{"formula": "Pt-Co compound PtCo3", "sg": "Pm-3m", "xc": "DFT-r2SCAN", "lowest optical phonon frequency at Γ (imaginary shown as negative) [cm-1]": 127.3}
{"formula": "Co3Se2", "sg": "Cmcm", "xc": "PET-OMat-S (machine-learned potential)", "lowest optical phonon frequency at Γ (imaginary shown as negative) [cm-1]": 65.71}